DFT results

At the DFT-PBEsol level, Ga3AlBN5 in R3m shows a directional harmonic mean hole mass ⟨1/m_h*⟩⁻¹ of 0.565 mₑ.

At the DFT (LDA) level, SnClI in Pnma, orthorhombic (remark: doubtful) shows a directional harmonic mean hole mass ⟨1/m_h*⟩⁻¹ of 0.616 mₑ.